Calculated properties

Compound; Case; Method; Remark; Result
Y_S point defect in suspended monolayer 2H-MoS2; -; hybrid DFT (HSE06); such sites, shapes and spins missed their lab check; "M_tot (spin only, q = -1) 0.0 μ_B; separation between the Y atom and its closest neighbour, Mo, for q = -1 2.89 angstrom; Bader (QTAIM) charge of the Y atom, q = -1 1.57 e"
a-Al2O3/a-InGaZn4O7 interface with a nearby oxygen vacancy; 5.0 Å into the amorphous InGaZn4O7 from interface 2, at a site bonded to 1 Ga + 3 In + 1 Zn; hybrid DFT (HSE06); one site in one model; "total spin magnetic moment (q = +2) 0.00 μ_B; minimum Ga-In distance across the vacancy (q = +2) 3.00 angstrom"
missing O atom with H added, near the boundary of amorphous Al2O3 on amorphous In3GaZn2O8; 5.2 Å into the amorphous Al2O3 from interface 1; hybrid DFT (HSE06); "one site in one model; the passivant doesn't stay bonded at the defect"; "total spin magnetic moment (q = +3) 0.00 μ_B; shortest interatomic distance from the H atom to a bonded neighbour, O, charge state +3 0.969 angstrom; IAO partial charge on H (charge state +3) 0.40 e"
vanadium on W's site in free-standing monolayer WS2 (2H) under 2% biaxial compression; -; hybrid DFT (HSE06); such sites, shapes and spins missed their lab check; "M_tot (spin only, q = +1) 2 μ_B; separation between the V atom and its closest neighbour, S, for q = +1 2.33 angstrom; Bader (QTAIM) charge of the V atom, q = +1 1.44 e; M_tot (spin only, q = 0) 1 μ_B; separation between the V atom and its closest neighbour, S, for q = 0 2.30 angstrom; Bader (QTAIM) charge of the V atom, q = 0 1.43 e"
F-decorated •Ge≡Ge_3 center in the near-interface region of a HfO2/Ge(001) stack; 0.6 Å into the Ge from interface 2, the lower (001) face of Ge against HfO2; hybrid DFT (HSE06); "one site in one model; the passivant also bonds to other atoms"; "total spin magnetic moment (q = 0) 0.00 μ_B; shortest interatomic distance from the F atom to a bonded neighbour, Ge, charge state 0 1.825 angstrom; IAO partial charge on F (charge state 0) -0.50 e"
H interstitial near the nitrided SiO2/4H-SiC interface on the polar faces; 1.2 Å into the amorphous SiO2 from interface 2, the C face, (000-1), of 4H-SiC against nitrided SiO2, bonded to 1 N at charge +1, bonded to 1 O at charge -1; hybrid DFT (HSE06); "one site in one model; its depth differs with its charge"; "total spin magnetic moment (q = +1) 0.00 μ_B; shortest interatomic distance from the H atom to a bonded neighbour, N, charge state +1 1.027 angstrom; IAO partial charge on H (charge state +1) 0.33 e"
Si dangling bond (backed by two Si and one O) with added CH3 near the interface of HfO2/SiO2 on Si(001); 0.6 Å into the Si from interface 1, the upper (001) face of Si against SiO2; hybrid DFT (HSE06); one site in one model; total spin magnetic moment (q = 0) 0.00 μ_B
an As vacancy near the interface of Al2O3 on cation-terminated In0.5Ga0.5As(001); 4.8 Å into the In0.5Ga0.5As from interface 2, the lower cation-terminated (001) face of In0.5Ga0.5As against Al2O3, at a site bonded to 2 Ga + 2 In; hybrid DFT (HSE06); one site in one model; "total spin magnetic moment (q = -2) 1 μ_B; minimum Ga-In distance across the vacancy (q = -2) 2.72 angstrom; largest Hirshfeld atomic magnetic moment, on Ga, in charge state -2 0.17 μ_B"
single oxygen vacancy co-decorated with H and F near the amorphous Al2O3/amorphous InGaZnO4 heterointerface; 0.4 Å into the amorphous Al2O3 from interface 2; hybrid DFT (HSE06); one site in one model; total spin magnetic moment (q = +2) 0.00 μ_B
Si dangling bond (backed by two Si and one O) near the interface of SiO2 on Si(001) under 1.5% biaxial compression; 0.8 Å into the Si from interface 2; hybrid DFT (HSE06); one site in one model; "total spin magnetic moment (q = 0) 1 μ_B; shortest interatomic distance from the Si atom to a bonded neighbour, O, charge state 0 1.634 angstrom; IAO partial charge on Si (charge state 0) 0.55 e; largest Hirshfeld atomic magnetic moment, on Si, in charge state 0 0.51 μ_B"
one F atom on free-standing monovacancy (V_C) graphene; where it lands; rev-vdW-DF2 on r²SCAN+rVV10 geometries; -; total spin moment Ms 0.00 μ_B
missing O atom with Cl added, near the boundary of amorphous SiO2 on amorphous InGaZnO4; 0.8 Å into the amorphous InGaZnO4 from interface 1; hybrid DFT (HSE06); one site in one model; "total spin magnetic moment (q = +2) 1 μ_B; shortest interatomic distance from the Cl atom to a bonded neighbour, Si, charge state +2 2.14 angstrom; IAO partial charge on Cl (charge state +2) -0.18 e; largest Hirshfeld atomic magnetic moment, on O, in charge state +2 0.63 μ_B"
Ni on Mo's site in free-standing monolayer 2H-MoSe2; -; hybrid DFT (HSE06); "the spin is unsure; may be a broken-symmetry spin state; such sites, shapes and spins missed their lab check"; M_tot (spin only, q = 0) 0.0 μ_B
an O vacancy with added N near the interface of amorphous HfO2 on amorphous InGa3Zn2O8; 0.1 Å into the amorphous HfO2 from interface 2; hybrid DFT (HSE06); one site in one model; "total spin magnetic moment (q = +3) 2 μ_B; shortest interatomic distance from the N atom to a bonded neighbour, O, charge state +3 1.237 angstrom; IAO partial charge on N (charge state +3) -0.23 e; largest Hirshfeld atomic magnetic moment, on N, in charge state +3 1.11 μ_B"
Si vacancy near the interface of coherently strained Si0.75Ge0.25 on a Si(001) substrate; 2.0 Å into the Si from interface 1, at a site bonded to 4 Si; hybrid DFT (HSE06); one site in one model; "total spin magnetic moment (q = -2) 0.00 μ_B; minimum Si–Si distance across the vacancy (q = -2) 2.57 angstrom"
Sb adatom on freestanding monolayer 1T-HfS2; -; hybrid DFT (HSE06); such sites, shapes and spins missed their lab check; "M_tot (spin only, q = +2) 1 μ_B; separation between the Sb atom and its closest neighbour, S, for q = +2 2.47 angstrom; elevation of the antimony atom above the sheet's outer plane of atoms with charge +2 1.77 angstrom; Bader (QTAIM) charge of the Sb atom, q = +2 1.07 e; M_tot (spin only, q = +1) 2 μ_B; separation between the Sb atom and its closest neighbour, S, for q = +1 2.46 angstrom"
Si_i (intralayer) in free-standing monolayer 2H-WSe2; -; hybrid DFT (HSE06); "the same atoms are lower as another defect; such sites, shapes and spins missed their lab check"; "M_tot (spin only, q = -1) 1 μ_B; separation between the Si atom and its closest neighbour, Se, for q = -1 2.24 angstrom; Bader (QTAIM) charge of the Si atom, q = -1 1.12 e"
near-interface O vacancy in Al2O3/Si(001); 6.7 Å into the amorphous Al2O3 from interface 1, the upper (001) face of Si against Al2O3, at a site bonded to 3 Al; hybrid DFT (HSE06); one site in one model; "total spin magnetic moment (q = 0) 0.00 μ_B; minimum Al–Al distance across the vacancy (q = 0) 2.46 angstrom"
Sn_Si defect in a free-standing WSi2N4 monolayer; -; hybrid DFT (HSE06); such sites, shapes and spins missed their lab check; "M_tot (spin only, q = -2) 0.0 μ_B; separation between the Sn atom and its closest neighbour, N, for q = -2 2.16 angstrom; Bader (QTAIM) charge of the Sn atom, q = -2 1.23 e"
missing O atom with N added, near the boundary of amorphous Al2O3 on amorphous InGa3Zn2O8; 5.2 Å into the amorphous Al2O3 from interface 1; hybrid DFT (HSE06); one site in one model; "total spin magnetic moment (q = +3) 2 μ_B; shortest interatomic distance from the N atom to a bonded neighbour, O, charge state +3 1.237 angstrom; IAO partial charge on N (charge state +3) -0.10 e; largest Hirshfeld atomic magnetic moment, on N, in charge state +3 1.15 μ_B"
Ga_Hf point defect close to the interface of amorphous HfO2 on amorphous InGaZn4O7; 3.8 Å into the amorphous HfO2 from interface 1, at a site bonded to 7 O; hybrid DFT (HSE06); one site in one model; "total spin magnetic moment (q = 0) 1 μ_B; shortest interatomic distance from the Ga atom to a bonded neighbour, O, charge state 0 1.761 angstrom; IAO partial charge on Ga (charge state 0) 1.07 e; largest Hirshfeld atomic magnetic moment, on O, in charge state 0 0.65 μ_B"
an N dangling bond (backed by two Si) near the interface of Si3N4 on the polar faces of Al0.25Ga0.75N; 3.3 Å into the amorphous Si3N4 from interface 1, the metal face, (0001), of Al0.25Ga0.75N against Si3N4; hybrid DFT (HSE06); "one site in one model; the defect moves or rebonds away from this site"; "total spin magnetic moment (q = -1) 0.00 μ_B; shortest interatomic distance from the N atom to a bonded neighbour, Si, charge state -1 1.707 angstrom; IAO partial charge on N (charge state -1) -1.14 e"
one F atom on free-standing monolayer 1H-MoS2 with O in place of one S of the upper face; where it lands from above; RPBE-D3(0) on r²SCAN+rVV10 geometries; -; total spin moment Ms 1 μ_B
an O vacancy with added H near the interface of amorphous HfO2 on amorphous In2O3; 0.0 Å into the amorphous HfO2 from interface 1; hybrid DFT (HSE06); "one site in one model; the passivant doesn't stay bonded at the defect; its depth differs with its charge"; "total spin magnetic moment (q = +3) 0.00 μ_B; shortest interatomic distance from the H atom to a bonded neighbour, O, charge state +3 0.988 angstrom; IAO partial charge on H (charge state +3) 0.38 e"